Computed values

r2SCAN on r2SCAN+rVV10 geometries run on free-standing ZrO₂ slab (parent phase: polar orthorhombic Pca21, orientation: (001), cation layers: 6), polar c axis, 27 Å² surface cell with 4 H₂O adsorbed per face and 1 H⁺ moved from the P+ face to the P− face (remark: not checked against measurements; some molecules are loosely bound and turn easily; sensitive to the arrangement of H) finished: vacuum level at the polarization's positive face minus that at its negative face = -0.23 eV
PBEsol on r2SCAN+rVV10 geometries run on free-standing HfO₂ slab (parent phase: polar orthorhombic Pca21, orientation: (001), cation layers: 6), polar direction [001], H₂O taken up on top and bottom (1 each per 26 Å² cell), faces identified by the polarization of the freshly cut slab (remark: not checked against measurements; the film left that phase as it relaxed, and what it became depends on the search; sensitive to the arrangement of H) finished: vacuum level at the polarization's positive face minus that at its negative face = 0.00 eV
r2SCAN on r2SCAN+rVV10 geometries run on free-standing Hf₀.₅Zr₀.₅O₂ slab (parent phase: polar orthorhombic Pca21, orientation: (001), cation layers: 6), c is the polar axis, cation planes alternate between Hf and Zr, top and bottom surfaces each gain 4 H₂O per cell (26 Å²), face names follow the as-cut polarization (remark: not checked against measurements; the film left that phase as it relaxed, and what it became depends on the search; some molecules are loosely bound and turn easily; sensitive to the arrangement of H) finished: vacuum level at the polarization's positive face minus that at its negative face = 0.01 eV